- NbVW2Si2C6 [Cm]: r2SCAN (remark: doubtful: the cell and its end members may not have kept one structure) alloy formation enthalpy from the P3m1 parent compounds NbWSiC3 and VWSiC3 -11.70 meV atom⁻¹
- trigonal HfLi2Br6 [No. 162], neutral lithium-site vacancy, 27-atom cell, from the pure elements: rev-vdW-DF2 ΔE_f 4.06 eV
- orthorhombic CoFe3Mn [No. 44]: PBEsol (remark: doubtful; without LO-TO splitting) highest Γ-point phonon frequency 268 1/cm
- Sr2Bi2O2S3 [C2/m], Cl substituting for S (10-fold site), 1 in 9: N12 calculated max. energy gap near E_F 1.635 eV, calculated energy gap between occupied and unoccupied states 0.000 eV
- (100) orthorhombic Ge2Si2C surface [No. 44], 7.1 Å film: r2SCAN surface energy per unit area 1.29 J m⁻²
- (11-20) hexagonal SrHOCl surface [No. 186], 10.3 Å film: HISS ionization potential (IP) 7.67 eV
- monoclinic Sc2Te3 [No. 11]: PBEsol calculated band gap 0.00 eV
- (100) tetragonal HfGe2BiO8 surface [No. 119], 10.2 Å film: HSEsol (remark: doubtful: it includes the strain energy of another functional's geometry) surface energy per unit area 0.81 J m⁻²